r2SCAN+U predicts that rhombohedral Cr2 Ga1 O6 V1 (R3, #146) has a calculated band gap of 1.6 eV.
HSE06 gives triclinic Cl2 O2 Zn1 (P-1, #2) a calculated band gap of 4.9 eV.
HSE06 gives trigonal Co1 F6 Sr1 Zn1 (P-31c, #163) a calculated band gap of 5.0 eV.
HSE06 gives triclinic C10H18Cu2N4O10 (P-1, #2) a calculated band gap of 3.9 eV.
HSE06 predicts that Ba8Bi5F (I-4) has a calculated band gap of 0.9 eV.
HSE06 predicts that trigonal Ca1 F9 K3 Zn2 (P-3m1, #164) has a calculated band gap of 7.2 eV.
HSE06 gives tetragonal Ir5 Nb4 Sb5 (I-4, #82) a calculated band gap of 1.3 eV.
HSE06 gives triclinic C28H32Cl2MnN8O2 (P-1, #2) a calculated band gap of 3.9 eV.
HSE06 gives orthorhombic F5 Rb1 S1 (Pnma, #62) a calculated band gap of 6.6 eV.
HSE06 predicts that Pa2IrS6 (P21/c) has a calculated band gap of 1.1 eV.
HSE06 gives LiAl2(OH)6Br (P63/mcm) a calculated band gap of 5.9 eV.
HSE06 gives monoclinic C1 Fe2 Ge2 Zr2 (C2/m, #12) a calculated band gap of 0.0 eV.